LAK on r²SCAN geometries predicts that an O atom (of a hydroxyl; neighbours Ga at 1.85 Å (which has 4 O), In at 2.15 Å (3 O); H at 0.998 Å; 1.0 Å from the defect) at interstitial H (charge -1; as a hydroxyl; nearest metals Ga at 2.5 Å, Zn at 2.5 Å, In at 2.7 Å, Zn at 3.0 Å and In at 3.1 Å) in low-density a-InGaZnO4 (ρ = 5.24 g/cm³) (remark: such values missed their lab check; a learned potential made the glass; it may ionize in a larger cell; metals trap two of the electrons, and in HSE06 such forms are almost never as stable as charge +1; includes a lasting rearrangement of the glass) has an electric quadrupole coupling constant C_Q of the O-17 nucleus of 6.56 MHz and an EFG asymmetry parameter η of 0.66.